Computed values

Within MACE-MPA-0 (machine-learned potential), the neutral hafnium vacancy (V_Hf) (site 2 of 2) in monoclinic HfZrS₂Te₂ in Pm (24-atom cell, from the pure elements) (remark: doubtful: it includes the strain energy of another functional's geometry) is found to have a formation energy of 4.33 eV. A freestanding sheet of monoclinic In₄Te₂SeS in Cm (2 layers) was studied in DFT (LDA) (remark: doubtful), where its electron affinity equals 4.42 eV. Within DFT (PBEsol), molybdenum substituting for tantalum (Mo_Ta) in orthorhombic TiTaAl₂ in Cmmm (1 in 9) is found to have a density of states within about 0.4 eV of the Fermi level of 0.624 states/eV per atom. A (112̄0)-oriented slab of SrPbCl₄ (about 8 Å thick ({110} on the underlying cubic axes), with Ge for the outermost Pb) was studied in PBE0@PBE, where its calculated band gap equals 5.30 eV. The (112̄0) facet of WZ aluminium arsenide (6.0 Å film) was studied in PBE0@PBE, where its calculated smallest direct gap equals 2.659 eV. Measurements on bulk AlAs (F-43m) find a smallest direct gap of 3.02 eV (298 K, at zone centre). Within DFT (PBE), Ca substituting for La in Ba2LaRuO6 in R-3 (1 in 4) (remark: doubtful) is found to have a substitution energy of 2.36 eV. A neutral S vacancy (site 5 of 5) in a sheet of W3S5Se (27-atom cell) was studied in DFT (PBEsol) (remark: doubtful), where its electron affinity equals 4.20 eV. Within LAK, phosphorus substituting for carbon (P_C) (site 2 of 3) in rhombohedral WTi₄C₅ in R3̄m (20% P) is found to have a density of states within about 0.4 eV of the Fermi level of 0.337 states/eV per atom.